DFT results

* H-terminated Si(100)-(2×1), one H per dimer atom, etch step (*Ge)(*Si)(*SiH)SiH + HCl(g) → (*Ge)(*SiH)SiHCl + *SiH (HCl breaking the Si-Si back bond; Ge in place of one of the site's Si neighbours), periodic surface cell, 1.18 nm² in area: transition-state theory on rev-vdW-DF2//r²SCAN+rVV10 (remark: r2SCAN+rVV10 missed its lab check on barriers; a higher saddle may lie on the way; other bonds change too) log10(rate/s⁻¹) per free site, from the gas at 1 Torr and 25 °C -17.6, log10(rate/s⁻¹) per free site, from the gas at 1 Torr and 250 °C -8.6, log10(rate/s⁻¹) per free site, from the gas at 1 Torr and 600 °C -3.7, base-10 logarithm of the forward rate constant in s⁻¹ at 25 °C, with the adsorbed state as the initial state -10.9, base-10 logarithm of the forward rate constant in s⁻¹ at 250 °C, with the adsorbed state as the initial state -1.0
* α-cristobalite SiO₂(101) surface with 4.9 single silanol groups/nm², reaction O-WF5* + H → O-WF4* + HF (ligand's removal by a hydrogen atom; following O-H* + WF6 → O-WF5* + HF; the grafted W is bonded to one O of the surface), simulation box cross-sectional area: 1.63 nm2: transition-state theory on RPBE//r²SCAN+rVV10 (remark: not checked against measurements) log10(r/s⁻¹) per free site from the gas at 1 Torr and 100 °C -0.4, log10(r/s⁻¹) per free site from the gas at 1 Torr and 200 °C 0.8, log10(r/s⁻¹) per free site from the gas at 1 Torr and 300 °C 1.7, log10(r/s⁻¹) per free site from the gas at 1 Torr and 400 °C 2.3
* hydrogen-covered Si(001) with a (2×1) reconstruction, reaction SnCl2(g) + H* → SnHCl2* (insertion in a surface bond) at a surface Ge atom next to Si, simulation box cross-sectional area: 2.36 nm2: transition-state theory on HSE06-D3(BJ)//r²SCAN+rVV10 with a CCSD(T) cluster correction (remark: not checked against measurements) log10(r/s⁻¹) per free site from the gas at 1 Torr and 400 °C -5.2, log10(r/s⁻¹) per free site from the gas at 1 Torr and 600 °C -3.6, log10(r/s⁻¹) per free site from the gas at 1 Torr and 800 °C -2.6, log10(r/s⁻¹) per free site from the gas at 1 Torr and 1000 °C -1.8, log_10 k(400 °C) for barrier crossing by the adsorbed reactant (k in s⁻¹) 1.3, log_10 k(600 °C) for barrier crossing by the adsorbed reactant (k in s⁻¹) 3.9